Computed values

Task: estimate the r2SCAN result for CaIr6Al12 (space group R-3m).
Answer: ratio of absorption cross-section to particle volume for a small sphere suspended in water at wavelengths of 400 to 700 nm 14 μm²/μm³ and ratio of absorption cross-section to particle volume for a small sphere suspended in water at wavelengths of 700 to 1350 nm 10 μm²/μm³

Task: estimate the r2SCAN result for BaLaCo4As4 (space group P4/mmm).
Answer: Co–As nearest-neighbor distance 2.31 Å, La–As nearest-neighbor distance 3.23 Å and Ba–As nearest-neighbor distance 3.44 Å

Task: estimate the r2SCAN+U result for TiTa2O6 (space group C2/m).
Answer: largest spin magnetic moment in an atom-centered sphere 1.12 Bohr magnetons

Task: estimate the r2SCAN result for Ca2Ni3B6 (space group Cmmm).
Answer: enthalpy of formation -0.35 eV/atom